{"formula": "GeSe3", "sg": "No. 11", "xc": "r2SCAN+rVV10", "density [g/cm³]": 5.205, "mean distance to the nearest neighbour [Å]": 2.404, "lattice constant a [Å]": 5.632, "lattice constant b [Å]": 3.913, "lattice constant c [Å]": 9.356, "β of the conventional cell [°]": 106.7, "experiment": "GeSe3 (amorphous): density = 4.355 g/cm³ (293 K)"}
{"formula": "ordered InAlSb0.5P2.5", "sg": "No. 119", "xc": "r2SCAN", "density [g/cm³]": 3.788, "mean distance to the nearest neighbour [Å]": 2.488, "lattice constant a [Å]": 4.051, "lattice constant c [Å]": 29.94, "mean distance from the Sb site to its 4 nearest neighbours [Å]": 2.720}
{"formula": "ZrP12", "sg": "No. 225", "xc": "r2SCAN", "density [g/cm³]": 3.025, "mean distance to the nearest neighbour [Å]": 2.230, "lattice constant a [Å]": 10.05, "mean distance from the P site to its 5 nearest neighbours [Å]": 2.423}
{"formula": "WSe3", "sg": "No. 12", "xc": "PBEsol", "density [g/cm³]": 7.764, "mean distance to the nearest neighbour [Å]": 2.456, "lattice constant a [Å]": 9.195, "lattice constant b [Å]": 8.708, "lattice constant c [Å]": 9.102, "β of the conventional cell [°]": 98.94}
{"formula": "Al3AgPr", "sg": "No. 107", "case": "(100) in-plane biaxial strain of +1.5%", "xc": "PBEsol", "density [g/cm³]": 5.375, "mean distance to the nearest neighbour [Å]": 2.673, "shortest distance from Pr to its first shell of neighbours [Å]": 3.178}
{"formula": "ordered InGeTe0.75S0.25", "sg": "No. 6", "xc": "r2SCAN+D3(BJ)", "density [g/cm³]": 5.399, "mean distance to the nearest neighbour [Å]": 2.608, "lattice constant a [Å]": 7.123, "lattice constant b [Å]": 4.127, "lattice constant c [Å]": 12.41, "β of the conventional cell [°]": 100.9}
{"formula": "MnAuPd", "sg": "I4mm", "xc": "PBEsol", "remark": "not the ground state", "density [g/cm³]": 13.07, "mean distance to the nearest neighbour [Å]": 2.663, "lattice constant a [Å]": 3.225, "mean distance from the Pd site to its 10 nearest neighbours [Å]": 2.753}
{"formula": "BAl6As6Sb", "sg": "No. 160", "xc": "r2SCAN", "density [g/cm³]": 3.915, "mean distance to the nearest neighbour [Å]": 2.399, "lattice constant a [Å]": 3.985, "lattice constant c [Å]": 68.83, "mean distance from the As site to its first shell of neighbours [Å]": 2.423}
{"formula": "SnFeLaBaO6", "sg": "No. 7", "case": "collinear AFM, moments changing sign from one (001) plane to the next", "xc": "r2SCAN", "density [g/cm³]": 6.868, "mean distance to the nearest neighbour [Å]": 2.136}
{"formula": "ordered BaCuP0.5As0.5", "sg": "No. 187", "xc": "r2SCAN", "density [g/cm³]": 5.796, "mean distance to the nearest neighbour [Å]": 2.760, "lattice constant a [Å]": 4.269, "lattice constant c [Å]": 9.214, "mean distance from the Ba site to its 12 nearest neighbours [Å]": 3.374}
{"formula": "MnCrW2", "sg": "No. 225", "xc": "r2SCAN", "density [g/cm³]": 14.68, "mean distance to the nearest neighbour [Å]": 2.593, "lattice constant a [Å]": 5.988, "mean distance from the W site to its 8 nearest neighbours [Å]": 2.593}
{"formula": "Be2Mg3Se4Te", "sg": "No. 160", "xc": "PBEsol", "density [g/cm³]": 3.794, "mean distance to the nearest neighbour [Å]": 2.424, "lattice constant a [Å]": 3.995, "lattice constant c [Å]": 50.76, "mean distance from the Mg site to its 4 nearest neighbours [Å]": 2.566}
{"formula": "Al5As4P", "sg": "I-4", "xc": "HSE06", "density [g/cm³]": 3.461, "mean distance to the nearest neighbour [Å]": 2.416, "lattice constant a [Å]": 8.908, "lattice constant c [Å]": 5.630, "mean distance from the P site to its 4 nearest neighbours [Å]": 2.381}
{"formula": "Zn12Mn", "sg": "No. 204", "xc": "r2SCAN", "density [g/cm³]": 7.218, "mean distance to the nearest neighbour [Å]": 2.639, "lattice constant a [Å]": 7.283, "mean distance from the Mn site to its 12 nearest neighbours [Å]": 2.639}
{"formula": "Ce2NiRh5B2", "sg": "I4/mmm", "xc": "PBEsol", "density [g/cm³]": 10.13, "mean distance to the nearest neighbour [Å]": 2.230, "lattice constant a [Å]": 5.916, "lattice constant c [Å]": 8.199, "mean distance from the Ni site to its 2 nearest neighbours [Å]": 1.985}
{"formula": "PtLi3NaO4", "sg": "No. 1", "case": "ordered, space group Cm, 54% unlike pairs", "xc": "r2SCAN", "density [g/cm³]": 5.210, "mean distance to the nearest neighbour [Å]": 1.941}